Calculated properties

Compound  Symmetry  Theory  Remark  Result  measured
HgZn2S3  Pmm2, #25  PBEsol  -  shear modulus (Hill average) 26.61 GPa; Young's modulus (Hill average) 71.07 GPa; Poisson's ratio (Hill average) 0.335  -
CsPbBr3  Cmcm, #63  PBEsol  -  shear modulus (Hill average) 6.81 GPa; Young's modulus (Hill average) 18.00 GPa; Poisson's ratio (Hill average) 0.321; longitudinal speed of sound in a polycrystal 2.236 km/s; transverse speed of sound in a polycrystal 1.147 km/s; elastic Debye temperature 114.6 K  CsPbBr3 (Pnma): Young's modulus 15.8 GPa
Ru3Ni  P-6m2, #187  SevenNet-0 (machine-learned potential)  -  shear modulus (Hill average) 53.84 GPa; Young's modulus (Hill average) 152.2 GPa; elastic constant C11 391.8 GPa; elastic constant C12 308.4 GPa; elastic constant C13 205.7 GPa; elastic constant C33 412.6 GPa  -
Sc4Sb3S  Cmmm, #65  PET-MAD-S 1.6 (machine-learned potential)  -  shear modulus (Hill average) 46.64 GPa; Young's modulus (Hill average) 114.3 GPa; Poisson's ratio (Hill average) 0.226; longitudinal speed of sound in a polycrystal 5.093 km/s; transverse speed of sound in a polycrystal 3.032 km/s; elastic Debye temperature 348.3 K  -
SrPb3O4  Pm-3m, #221  WC  -  shear modulus (Hill average) 46.03 GPa; Young's modulus (Hill average) 119.1 GPa; highest zone-centre vibration of the computed cell 239.7 cm⁻¹; Poisson's ratio (Hill average) 0.294; longitudinal speed of sound in a polycrystal 4.136 km/s; transverse speed of sound in a polycrystal 2.236 km/s  -
NiPd5Si3  Amm2, #38  PBEsol  doubtful  shear modulus (Hill average) 45.21 GPa; Young's modulus (Hill average) 126.0 GPa; Poisson's ratio (Hill average) 0.394; longitudinal speed of sound in a polycrystal 5.279 km/s; transverse speed of sound in a polycrystal 2.210 km/s; elastic Debye temperature 312.9 K  -
Ag3PSe4  I-42m  PET-OMAD-S (machine-learned potential)  -  shear modulus (Hill average) 13.15 GPa; Young's modulus (Hill average) 36.61 GPa; elastic constant C11 68.70 GPa; elastic constant C12 51.66 GPa; elastic constant C13 49.88 GPa; elastic constant C33 65.46 GPa  -
Co4Pt4Ni  I4/mmm, #139  EAM (force field)  -  shear modulus (Hill average) 59.96 GPa; Young's modulus (Hill average) 165.0 GPa; elastic constant C11 323.2 GPa; elastic constant C12 146.8 GPa; elastic constant C13 197.9 GPa; elastic constant C33 258.8 GPa  -
La3YCo2In2  Cm, #8  PET-OMat-S (machine-learned potential)  -  shear modulus (Hill average) 20.19 GPa; Young's modulus (Hill average) 52.70 GPa; highest zone-centre vibration of the computed cell 156.9 cm⁻¹; energy of mixing from La2CoIn and Y2CoIn in the Cmcm structure 4.263 meV/atom; Poisson's ratio (Hill average) 0.305; longitudinal speed of sound in a polycrystal 3.292 km/s  -
LaYTe2O2  Aea2, #41  SevenNet-0 (machine-learned potential)  -  shear modulus (Hill average) 27.48 GPa; Young's modulus (Hill average) 74.40 GPa; highest zone-centre vibration of the computed cell 459.4 cm⁻¹; energy of mixing from LaTeO and YTeO in the Cmce structure 15.41 meV/atom; Poisson's ratio (Hill average) 0.354; longitudinal speed of sound in a polycrystal 4.382 km/s  -
TiCo2NiSi2  P2_1/m, #11  MACE-MPA-0 (machine-learned potential)  -  shear modulus (Hill average) 70.57 GPa; Young's modulus (Hill average) 188.8 GPa; Poisson's ratio (Hill average) 0.338; longitudinal speed of sound in a polycrystal 6.683 km/s; transverse speed of sound in a polycrystal 3.305 km/s; elastic Debye temperature 482.2 K  -
Mg2SnSiN4  I-42m, #121  PET-OMAD-S+D3(BJ) (machine-learned potential)  -  shear modulus (Hill average) 79.25 GPa; Young's modulus (Hill average) 203.7 GPa; elastic constant C11 214.2 GPa; elastic constant C12 148.1 GPa; elastic constant C13 116.4 GPa; elastic constant C33 234.6 GPa  -
Pt6Ga8Si  R-3, #148  PET-MAD-S 1.6 (machine-learned potential)  -  shear modulus (Hill average) 42.97 GPa; Young's modulus (Hill average) 117.2 GPa; elastic constant C11 199.4 GPa; elastic constant C12 109.9 GPa; elastic constant C13 120.6 GPa; elastic constant C33 182.5 GPa  -
Ti3MoPt  Cmcm, #63  PET-MAD-S 1.6 (machine-learned potential)  -  shear modulus (Hill average) 68.62 GPa; Young's modulus (Hill average) 178.9 GPa; Poisson's ratio (Hill average) 0.303; longitudinal speed of sound in a polycrystal 5.160 km/s; transverse speed of sound in a polycrystal 2.742 km/s; elastic Debye temperature 363.4 K  -
Se2F  P1  rVV10  -  shear modulus (Hill average) 9.20 GPa; Young's modulus (Hill average) 24.08 GPa; Poisson's ratio (Hill average) 0.308  -
VSnO4  Cmmm  HISS  -  shear modulus (Hill average) 133.2 GPa; Young's modulus (Hill average) 342.4 GPa; largest spin moment on one atom 0.870 μB; Poisson's ratio (Hill average) 0.286; longitudinal speed of sound in a polycrystal 8.541 km/s; transverse speed of sound in a polycrystal 4.678 km/s  -
Fe6SiSn2  P-62m, #189  PET-OMat-S (machine-learned potential)  -  shear modulus (Hill average) 28.08 GPa; Young's modulus (Hill average) 77.69 GPa; elastic constant C11 157.5 GPa; elastic constant C12 122.5 GPa; elastic constant C13 75.17 GPa; elastic constant C33 150.0 GPa  -
CuCoS2  P21/m  SevenNet-0 (machine-learned potential)  -  shear modulus (Hill average) 20.68 GPa; Young's modulus (Hill average) 57.99 GPa; highest zone-centre vibration of the computed cell 353.4 cm⁻¹; Poisson's ratio (Hill average) 0.402; longitudinal speed of sound in a polycrystal 5.199 km/s; transverse speed of sound in a polycrystal 2.104 km/s  -
Ti3AlO  Cmcm, #63  SevenNet-0 (machine-learned potential)  -  shear modulus (Hill average) 38.72 GPa; Young's modulus (Hill average) 105.0 GPa; highest zone-centre vibration of the computed cell 393.1 cm⁻¹; Poisson's ratio (Hill average) 0.356; longitudinal speed of sound in a polycrystal 6.260 km/s; transverse speed of sound in a polycrystal 2.961 km/s  -
CaHf3N4  P6_3/mmc, #194  SevenNet-l3i5 (machine-learned potential)  -  shear modulus (Hill average) 97.25 GPa; Young's modulus (Hill average) 251.7 GPa; elastic constant C11 358.6 GPa; elastic constant C12 146.7 GPa; elastic constant C13 127.3 GPa; elastic constant C33 320.1 GPa  -
LiO  C2/m  PBEsol  -  shear modulus (Hill average) 35.24 GPa; Young's modulus (Hill average) 90.76 GPa; Poisson's ratio (Hill average) 0.288; longitudinal speed of sound in a polycrystal 7.401 km/s; transverse speed of sound in a polycrystal 4.041 km/s; elastic Debye temperature 649.3 K  -
Ni2V2O7  C2/c  MACE-MPA-0 (machine-learned potential)  not the ground state  shear modulus (Hill average) 25.50 GPa; Young's modulus (Hill average) 64.40 GPa; highest zone-centre vibration of the computed cell 942.7 cm⁻¹; Poisson's ratio (Hill average) 0.263; longitudinal speed of sound in a polycrystal 4.645 km/s; transverse speed of sound in a polycrystal 2.635 km/s  -
MgLiCuSiSTe3  P1, #1  r2SCAN  -  shear modulus (Hill average) 19.31 GPa; Young's modulus (Hill average) 50.50 GPa; highest zone-centre vibration of the computed cell 443.4 cm⁻¹; Poisson's ratio (Hill average) 0.308; longitudinal speed of sound in a polycrystal 4.042 km/s; transverse speed of sound in a polycrystal 2.130 km/s  -
ZnReF6  R-3, #148  PBEsol  -  shear modulus (Hill average) 21.90 GPa; Young's modulus (Hill average) 50.01 GPa; elastic constant C11 44.77 GPa; elastic constant C12 -4.95 GPa; elastic constant C13 23.43 GPa; elastic constant C33 68.68 GPa  -